Relaxed structures from a DFT study of the CsCl-type IrAl(110) / 4 atomic planes of rock-salt TiN(001) / CsCl-type IrAl(110) junction

They can include metastable forms and reference structures, such as a clean host or a free molecule. Learned potentials proposed many of the starting structures, and made any amorphous part.

The stack (69 Al, 69 Ir, 40 N and 40 Ti atoms), relaxed in r2SCAN under constraints:
218
Lattice="4.2331 0 0 0 21.0238 0 0 0 42" pbc="T T F"
Ir 2.117 0 6.5
Al 0 1.502 6.5
Ir 2.117 3.003 6.5
Al 0 4.505 6.5
Ir 2.117 6.007 6.5
Al 0 7.508 6.5
Ir 2.117 9.01 6.5
Al 0 10.512 6.5
Ir 2.117 12.014 6.5
Al 0 13.515 6.5
Ir 2.117 15.017 6.5
Al 0 16.519 6.5
Ir 2.117 18.02 6.5
Al 0 19.522 6.5
Ir 0 0 8.614
Al 2.117 1.502 8.614
Ir 0 3.003 8.614
Al 2.117 4.505 8.614
Ir 0 6.007 8.614
Al 2.117 7.508 8.614
Ir 0 9.01 8.614
Al 2.117 10.512 8.614
Ir 0 12.014 8.614
Al 2.117 13.515 8.614
Ir 0 15.017 8.614
Al 2.117 16.519 8.614
Ir 0 18.02 8.614
Al 2.117 19.522 8.614
Al 0 19.53 10.629
Ir 2.117 0.045 10.66
Al 0 1.575 10.7
Al 0 7.483 10.693
Ir 2.117 9.004 10.671
Al 0 10.516 10.718
Al 0 16.455 10.69
Ir 2.116 17.985 10.657
Ir 2.117 3.055 10.778
Al 0 4.553 10.79
Ir 2.116 6.014 10.758
Ir 2.116 12.005 10.806
Al 0 13.468 10.791
Ir 2.116 14.962 10.786
Ir 0 18.008 12.646
Al 2.117 19.537 12.649
Ir 0 0.025 12.66
Ir 0 9.003 12.692
Al 2.117 1.563 12.843
Al 2.116 16.477 12.826
Ir 0 3.062 12.929
Ir 0 6.061 12.872
Al 2.116 7.612 12.918
Al 2.117 10.382 12.905
Ir 0 14.966 12.925
Ir 4.232 11.964 12.959
Al 2.117 4.593 13.056
Al 2.116 13.435 13.109
Ir 2.117 18.109 14.701
Al 0 19.531 14.7
Ir 2.116 20.968 14.723
Al 0 1.316 14.895
Al 4.231 9.918 14.891
Al 4.233 16.744 14.855
Ir 2.121 6.352 15.045
Ir 2.116 2.849 15.15
Al 0.002 4.755 15.078
Ir 2.116 11.564 15.14
Al 0 13.461 15.116
Ir 2.116 15.229 15.147
N 0 9.157 16.822
Ti 0 6.979 16.978
N 2.116 6.995 17.034
Ti 2.116 9.136 17.02
Ti 2.117 0.59 17.142
N 0 4.818 17.13
Ti 0 11.336 17.144
Ti 2.116 17.629 17.125
Ti 2.116 4.803 17.185
N 2.116 11.294 17.197
N 0 13.405 17.171
Ti 0 2.713 17.284
N 2.116 2.728 17.288
Ti 2.116 13.414 17.264
N 2.116 15.504 17.313
Ti 4.233 15.499 17.328
N 4.232 0.662 17.407
N 0 17.567 17.428
Ti 0 19.633 17.574
N 2.116 19.618 17.611
N 0 7.018 19.101
Ti 0 9.124 19.078
N 2.116 9.127 19.094
N 2.116 4.902 19.222
Ti 4.233 4.918 19.22
Ti 2.116 7.021 19.192
N 4.233 11.231 19.227
N 0 2.802 19.348
Ti 2.116 11.229 19.297
N 2.116 13.349 19.312
Ti 4.233 13.338 19.305
Ti 2.116 2.763 19.437
N 4.232 15.441 19.389
Ti 0 0.719 19.502
N 2.117 0.701 19.493
Ti 2.117 15.484 19.487
Ti 0 17.524 19.493
N 2.116 17.539 19.509
N 0 19.633 19.594
Ti 2.116 19.625 19.618
Ti 0 7.042 21.309
N 2.116 7.038 21.297
N 0 9.115 21.301
Ti 2.116 9.127 21.322
Ti 2.116 4.945 21.386
N 4.233 4.95 21.352
N 2.116 11.199 21.396
Ti 4.233 11.183 21.414
N 2.116 2.841 21.509
Ti 0 2.881 21.49
N 0 13.299 21.461
Ti 2.116 13.275 21.463
Ti 0 15.404 21.53
N 2.116 15.408 21.545
Ti 2.116 0.723 21.682
N 4.232 0.739 21.69
N 0 17.518 21.677
Ti 2.116 17.544 21.69
Ti 0 19.624 21.664
N 2.116 19.643 21.742
N 0 7.03 23.325
Ti 2.116 7.05 23.354
N 0 11.156 23.442
Ti 2.116 2.924 23.543
N 4.233 2.964 23.485
N 2.116 4.997 23.495
N 2.116 9.096 23.492
Ti 2.116 11.155 23.49
N 0 15.342 23.534
N 2.116 13.241 23.577
Ti 2.116 15.333 23.556
N 2.116 17.499 23.742
N 2.116 0.754 23.806
Ti 2.116 19.637 23.776
N 4.233 19.646 23.83
Ti 4.232 0.849 23.882
Ti 0 4.998 23.945
Ti 0 9.051 23.882
Ti 4.232 13.271 23.938
Ti 0 17.409 24.003
Al 2.116 0.543 25.994
Ir 4.231 19.83 26.04
Al 2.115 9.341 26.162
Ir 4.232 10.868 26.232
Ir 4.231 7.931 26.301
Al 2.116 12.428 26.268
Al 2.115 18.203 26.282
Ir 0 1.864 26.355
Al 2.116 3.428 26.423
Ir 4.232 4.886 26.402
Al 2.115 6.354 26.353
Ir 4.233 13.838 26.414
Ir 4.231 16.822 26.437
Al 2.115 15.333 26.479
Al 4.232 0.341 28.306
Al 4.232 9.377 28.344
Ir 2.115 19.886 28.335
Al 4.232 6.394 28.436
Ir 2.115 10.86 28.422
Al 4.232 12.333 28.406
Al 4.232 18.4 28.366
Ir 2.116 1.847 28.472
Al 4.232 3.355 28.465
Ir 2.115 4.877 28.534
Ir 2.115 7.875 28.47
Ir 2.116 13.846 28.54
Al 4.232 15.351 28.51
Ir 2.115 16.875 28.536
Al 2.115 0.348 30.538
Ir 4.232 10.855 30.536
Ir 4.232 19.886 30.493
Ir 4.232 1.836 30.554
Al 2.115 3.344 30.575
Ir 4.232 4.864 30.578
Al 2.115 6.378 30.581
Ir 4.232 7.879 30.556
Al 2.115 9.367 30.554
Al 2.115 12.344 30.576
Ir 4.232 13.852 30.584
Al 2.115 15.371 30.599
Ir 4.232 16.893 30.576
Al 2.115 18.402 30.552
Al 4.232 0.354 32.665
Ir 2.115 1.856 32.665
Al 4.232 3.358 32.665
Ir 2.115 4.86 32.665
Al 4.232 6.361 32.665
Ir 2.115 7.863 32.665
Al 4.232 9.365 32.665
Ir 2.115 10.866 32.665
Al 4.232 12.368 32.665
Ir 2.115 13.87 32.665
Al 4.232 15.371 32.665
Ir 2.115 16.873 32.665
Al 4.232 18.375 32.665
Ir 2.115 19.877 32.665
Al 2.115 0.354 34.779
Ir 4.232 1.856 34.779
Al 2.115 3.358 34.779
Ir 4.232 4.86 34.779
Al 2.115 6.361 34.779
Ir 4.232 7.863 34.779
Al 2.115 9.365 34.779
Ir 4.232 10.866 34.779
Al 2.115 12.368 34.779
Ir 4.232 13.87 34.779
Al 2.115 15.371 34.779
Ir 4.232 16.873 34.779
Al 2.115 18.375 34.779
Ir 4.232 19.877 34.779

The stack (69 Al, 69 Ir, 40 N and 40 Ti atoms), relaxed in r2SCAN under constraints:
218
Lattice="4.2331 0 0 0 21.0238 0 0 0 42" pbc="T T F"
Ir 2.117 0 6.5
Al 0 1.502 6.5
Ir 2.117 3.003 6.5
Al 0 4.505 6.5
Ir 2.117 6.007 6.5
Al 0 7.508 6.5
Ir 2.117 9.01 6.5
Al 0 10.512 6.5
Ir 2.117 12.014 6.5
Al 0 13.515 6.5
Ir 2.117 15.017 6.5
Al 0 16.519 6.5
Ir 2.117 18.02 6.5
Al 0 19.522 6.5
Ir 0 0 8.614
Al 2.117 1.502 8.614
Ir 0 3.003 8.614
Al 2.117 4.505 8.614
Ir 0 6.007 8.614
Al 2.117 7.508 8.614
Ir 0 9.01 8.614
Al 2.117 10.512 8.614
Ir 0 12.014 8.614
Al 2.117 13.515 8.614
Ir 0 15.017 8.614
Al 2.117 16.519 8.614
Ir 0 18.02 8.614
Al 2.117 19.522 8.614
Ir 2.116 0.02 10.725
Al 0 1.508 10.741
Al 0 4.478 10.727
Ir 2.117 5.987 10.703
Al 0 7.509 10.68
Ir 2.116 9.028 10.695
Al 0 10.536 10.702
Ir 2.116 12.024 10.744
Al 0 13.513 10.725
Ir 2.117 15.001 10.723
Al 0 16.502 10.697
Ir 2.117 18.017 10.701
Al 0 19.536 10.704
Ir 2.117 2.994 10.786
Ir 0.001 6.005 12.743
Ir 0 9.034 12.739
Ir 0 18.003 12.745
Ir 4.233 0.009 12.807
Al 2.117 7.529 12.768
Ir 0 15.005 12.809
Al 2.117 16.486 12.843
Al 2.116 19.525 12.815
Ir 0 2.994 12.944
Al 2.117 4.479 12.913
Al 2.117 10.547 12.874
Ir 0 12.02 12.857
Al 2.117 13.503 12.935
Al 2.116 1.515 12.973
Ir 2.118 6.059 14.841
Al 0 7.546 14.8
Ir 2.116 9.042 14.865
Al 0 16.525 14.925
Ir 2.116 17.994 14.878
Al 0 19.452 14.856
Ir 2.116 21.018 14.925
Al 0.001 4.678 14.996
Al 4.233 10.451 15.01
Ir 2.116 12.011 15.048
Ir 2.117 14.949 14.978
Al 0 13.54 15.113
Ir 2.118 3.05 15.24
Al 0 1.313 15.287
Ti 2.115 5.476 17.277
Ti 2.116 9.613 17.339
Ti 2.116 17.885 17.334
Ti 2.116 1.009 17.397
N 2.116 3.238 17.448
Ti 2.116 13.835 17.395
N 4.233 1.106 17.473
Ti 4.232 3.246 17.503
N 4.232 5.385 17.537
N 2.115 7.544 17.744
Ti 4.232 7.552 17.723
N 4.232 9.643 17.701
Ti 4.232 19.959 17.736
Ti 0 11.729 17.788
N 2.115 11.73 17.835
N 4.232 13.788 17.789
N 4.232 17.888 17.785
N 2.116 19.918 17.795
Ti 4.232 15.835 17.928
N 2.116 15.853 17.956
N 4.232 3.241 19.536
Ti 0 1.137 19.596
N 2.116 1.121 19.588
Ti 2.116 3.26 19.614
Ti 4.232 5.339 19.588
N 2.115 5.366 19.601
Ti 2.115 7.481 19.749
N 4.232 7.477 19.734
N 2.116 9.586 19.818
Ti 4.232 9.61 19.816
Ti 2.116 20.001 19.789
N 4.232 20.043 19.771
Ti 2.116 11.701 19.865
N 4.232 11.686 19.883
N 2.116 17.934 19.929
Ti 4.232 17.939 19.895
N 2.116 13.77 19.98
Ti 4.232 13.757 19.958
Ti 2.116 15.842 19.972
N 4.232 15.846 19.984
N 2.116 3.251 21.683
Ti 4.232 3.258 21.66
Ti 2.116 1.141 21.776
N 4.232 1.159 21.784
N 4.233 5.345 21.769
Ti 2.116 5.36 21.784
Ti 4.232 7.4 21.792
Ti 4.232 20.122 21.843
N 2.116 7.444 21.89
N 2.115 20.082 21.932
Ti 2.116 9.546 21.974
N 4.232 9.535 21.967
Ti 4.232 11.655 21.982
N 2.116 11.653 22.052
Ti 4.232 15.863 22.089
Ti 2.116 17.966 22.061
N 4.232 17.982 22.058
Ti 2.116 13.76 22.202
N 4.232 13.757 22.186
N 2.116 15.866 22.179
Ti 2.115 3.252 23.703
N 4.232 3.266 23.668
N 2.116 1.2 23.871
N 2.115 5.317 23.85
Ti 2.116 7.385 23.951
N 4.232 7.38 23.966
Ti 4.232 9.47 24.015
Ti 2.115 20.173 23.995
N 4.232 20.157 23.992
Ti 4.232 1.272 24.14
N 2.115 9.478 24.108
Ti 2.116 11.548 24.136
N 4.232 11.59 24.082
Ti 4.232 18.082 24.095
Ti 4.232 5.256 24.154
N 4.232 15.89 24.246
N 2.115 18.066 24.15
Ti 4.232 13.747 24.26
Ti 2.115 15.905 24.302
N 2.115 13.726 24.458
Ir 0 7.655 26.132
Ir 4.233 11.319 26.14
Ir 4.232 20.035 26.13
Al 2.116 9.422 26.163
Ir 4.228 16.531 26.235
Al 2.114 18.128 26.202
Al 2.115 0.541 26.389
Al 2.116 6.139 26.425
Al 2.117 12.964 26.389
Ir 4.232 1.915 26.558
Al 2.115 3.351 26.579
Ir 4.232 4.773 26.577
Al 4.232 9.447 28.171
Al 4.232 18.289 28.224
Ir 2.116 10.919 28.321
Al 4.232 0.296 28.438
Ir 2.115 7.917 28.354
Al 4.232 12.5 28.375
Al 4.232 15.27 28.361
Ir 2.115 16.821 28.408
Ir 2.115 19.82 28.352
Al 4.232 6.405 28.453
Ir 2.115 1.834 28.62
Al 4.232 3.346 28.631
Ir 2.115 4.875 28.633
Ir 2.115 13.879 28.588
Ir 4.232 7.92 30.494
Al 2.115 9.414 30.489
Ir 4.232 10.878 30.474
Ir 4.232 16.869 30.522
Al 2.115 18.329 30.49
Ir 4.232 19.827 30.502
Al 2.115 0.283 30.58
Ir 4.232 1.814 30.62
Ir 4.232 4.898 30.623
Al 2.115 6.428 30.59
Al 2.115 12.366 30.562
Ir 4.232 13.879 30.609
Al 2.116 15.399 30.587
Al 2.115 3.353 30.651
Al 4.232 0.357 32.666
Ir 2.115 1.859 32.666
Al 4.232 3.36 32.666
Ir 2.115 4.862 32.666
Al 4.232 6.364 32.666
Ir 2.115 7.865 32.666
Al 4.232 9.367 32.666
Ir 2.115 10.869 32.666
Al 4.232 12.37 32.666
Ir 2.115 13.872 32.666
Al 4.232 15.374 32.666
Ir 2.115 16.876 32.666
Al 4.232 18.377 32.666
Ir 2.115 19.879 32.666
Al 2.115 0.357 34.78
Ir 4.232 1.859 34.78
Al 2.115 3.36 34.78
Ir 4.232 4.862 34.78
Al 2.115 6.364 34.78
Ir 4.232 7.865 34.78
Al 2.115 9.367 34.78
Ir 4.232 10.869 34.78
Al 2.115 12.37 34.78
Ir 4.232 13.872 34.78
Al 2.115 15.374 34.78
Ir 4.232 16.876 34.78
Al 2.115 18.377 34.78
Ir 4.232 19.879 34.78

One of the parted halves (35 Al, 35 Ir, 40 N and 40 Ti atoms), relaxed in r2SCAN with the first 28 atoms held:
150
Lattice="4.2331 0 0 0 21.0238 0 0 0 42" pbc="T T F"
Ir 2.117 0 6.5
Al 0 1.502 6.5
Ir 2.117 3.003 6.5
Al 0 4.505 6.5
Ir 2.117 6.007 6.5
Al 0 7.508 6.5
Ir 2.117 9.01 6.5
Al 0 10.512 6.5
Ir 2.117 12.014 6.5
Al 0 13.515 6.5
Ir 2.117 15.017 6.5
Al 0 16.519 6.5
Ir 2.117 18.02 6.5
Al 0 19.522 6.5
Ir 0 0 8.614
Al 2.117 1.502 8.614
Ir 0 3.003 8.614
Al 2.117 4.505 8.614
Ir 0 6.007 8.614
Al 2.117 7.508 8.614
Ir 0 9.01 8.614
Al 2.117 10.512 8.614
Ir 0 12.014 8.614
Al 2.117 13.515 8.614
Ir 0 15.017 8.614
Al 2.117 16.519 8.614
Ir 0 18.02 8.614
Al 2.117 19.522 8.614
Al 0 1.494 10.736
Ir 2.117 2.979 10.723
Al 0 4.485 10.692
Ir 2.117 6.008 10.692
Al 0 7.531 10.693
Ir 2.116 9.036 10.724
Al 0 10.521 10.735
Al 0 13.486 10.716
Ir 2.117 14.995 10.697
Al 0 16.52 10.671
Ir 2.116 18.045 10.697
Al 0 19.552 10.716
Ir 2.116 0.011 10.787
Ir 2.117 12.004 10.786
Ir 0 6.009 12.721
Ir 0.001 15.005 12.732
Ir 0 18.036 12.734
Ir 0.001 2.987 12.809
Al 2.117 4.481 12.805
Al 2.117 7.537 12.806
Ir 0 9.03 12.81
Al 2.117 16.521 12.751
Ir 0 0.011 12.946
Ir 0 12.005 12.943
Al 2.117 13.487 12.902
Al 2.117 19.553 12.904
Al 2.117 1.487 12.972
Al 2.117 10.53 12.973
Al 0 4.559 14.847
Ir 2.117 6.009 14.827
Al 0 7.459 14.849
Ir 2.118 15.046 14.843
Al 0 16.52 14.776
Ir 2.116 17.996 14.845
Ir 2.118 2.981 14.947
Ir 2.116 9.039 14.95
Al 0 13.672 14.984
Al 0 19.368 14.992
Al 0.001 1.64 15.246
Ir 2.116 12.073 15.247
Ir 2.117 20.972 15.249
Al 0 10.381 15.254
Ti 2.117 6.016 17.284
Ti 2.117 14.484 17.295
Ti 2.116 18.573 17.297
Ti 2.117 1.914 17.397
Ti 2.117 10.119 17.399
N 0 1.828 17.531
N 0 10.205 17.528
N 2.117 12.295 17.51
N 2.116 20.761 17.509
Ti 0 12.305 17.558
N 0 14.403 17.584
N 0 18.655 17.581
Ti 0.001 20.752 17.557
Ti 0 3.941 17.679
N 0 6.017 17.68
Ti 0 8.091 17.678
Ti 0 16.529 17.665
N 2.117 16.528 17.719
N 2.117 3.986 17.785
N 2.117 8.046 17.785
N 2.117 1.822 19.638
N 2.117 10.212 19.637
N 0 12.31 19.616
N 2.117 14.419 19.644
N 2.117 18.638 19.643
N 0 20.747 19.617
Ti 0 1.81 19.687
N 0 3.919 19.721
N 0 8.114 19.721
Ti 0 10.223 19.687
Ti 2.117 12.324 19.693
Ti 0 14.392 19.672
N 0 16.529 19.667
Ti 2.117 16.528 19.725
Ti 0 18.666 19.672
Ti 2.117 20.734 19.694
Ti 2.117 3.952 19.78
Ti 0 6.017 19.76
N 2.117 6.016 19.782
Ti 2.117 8.081 19.78
Ti 0 12.325 21.729
Ti 0 16.529 21.738
Ti 0 20.734 21.73
N 0 1.811 21.833
Ti 2.117 1.817 21.826
Ti 0.001 3.914 21.813
Ti 0 8.12 21.813
N 0 10.224 21.832
Ti 2.117 10.215 21.826
N 2.117 12.324 21.783
N 0 14.426 21.818
Ti 2.117 14.428 21.817
N 2.117 16.529 21.839
N 0 18.632 21.818
Ti 2.117 18.631 21.816
N 2.117 20.734 21.783
N 2.117 3.917 21.896
N 0 6.017 21.921
Ti 2.117 6.018 21.922
N 2.117 8.117 21.895
Ti 0 1.792 23.816
Ti 0 10.243 23.816
Ti 2.117 12.333 23.779
Ti 0 14.425 23.8
Ti 2.117 16.529 23.809
Ti 0 18.634 23.8
Ti 2.117 20.726 23.78
Ti 2.117 3.9 23.871
Ti 0 6.017 23.901
Ti 2.117 8.135 23.871
N 0 12.332 23.936
N 0 20.726 23.937
N 2.117 1.795 24
N 0 3.9 24.013
N 0 8.134 24.013
N 2.116 10.24 23.999
N 2.117 14.429 23.987
N 0 16.529 23.951
N 2.116 18.629 23.986
N 2.117 6.017 24.083

One of the parted halves (35 Al and 35 Ir atoms), relaxed in r2SCAN with the first 28 atoms held:
70
Lattice="4.2331 0 0 0 21.0238 0 0 0 42" pbc="T T F"
Al 0 0.28 32.952
Ir 2.117 1.782 32.952
Al 0 3.283 32.952
Ir 2.117 4.785 32.952
Al 0 6.287 32.952
Ir 2.117 7.788 32.952
Al 0 9.29 32.952
Ir 2.117 10.792 32.952
Al 0 12.293 32.952
Ir 2.117 13.795 32.952
Al 0 15.297 32.952
Ir 2.117 16.798 32.952
Al 0 18.3 32.952
Ir 2.117 19.802 32.952
Al 2.117 0.28 35.066
Ir 0 1.782 35.066
Al 2.117 3.283 35.066
Ir 0 4.785 35.066
Al 2.117 6.287 35.066
Ir 0 7.788 35.066
Al 2.117 9.29 35.066
Ir 0 10.792 35.066
Al 2.117 12.293 35.066
Ir 0 13.795 35.066
Al 2.117 15.297 35.066
Ir 0 16.798 35.066
Al 2.117 18.3 35.066
Ir 0 19.802 35.066
Al 2.113 0.28 26.492
Al 2.112 3.282 26.492
Al 2.112 6.287 26.493
Al 2.112 9.291 26.492
Al 2.114 12.293 26.493
Al 2.114 15.297 26.494
Al 2.114 18.301 26.493
Ir 4.229 1.781 26.716
Ir 4.228 4.785 26.715
Ir 4.229 7.789 26.716
Ir 4.23 10.792 26.717
Ir 4.23 13.795 26.717
Ir 4.23 16.799 26.717
Ir 4.23 19.803 26.716
Al 4.23 0.28 28.698
Al 4.229 3.284 28.697
Al 4.229 6.286 28.697
Al 4.23 9.29 28.698
Al 4.231 12.293 28.698
Al 4.231 15.297 28.698
Al 4.231 18.301 28.698
Ir 2.113 1.782 28.783
Ir 2.113 4.785 28.782
Ir 2.113 7.788 28.783
Ir 2.114 10.792 28.784
Ir 2.114 13.795 28.784
Ir 2.114 16.799 28.784
Ir 2.114 19.803 28.784
Al 2.115 0.28 30.844
Al 2.115 3.284 30.844
Al 2.115 6.286 30.844
Al 2.115 9.29 30.844
Al 2.115 12.293 30.845
Al 2.115 15.297 30.845
Al 2.116 18.301 30.844
Ir 4.232 1.782 30.852
Ir 4.231 4.785 30.852
Ir 4.231 7.788 30.852
Ir 4.232 10.791 30.853
Ir 4.232 13.795 30.853
Ir 4.232 16.799 30.852
Ir 4.232 19.802 30.852
